BiSb3STe2Se3 [Cm] by PBE+D3(BJ) (remark: doubtful: the cell and its end members may not have kept one structure) -> ΔE_mix vs. Cm BiSb3STe5 and Cm BiSb3SSe5 20.34 meV per atom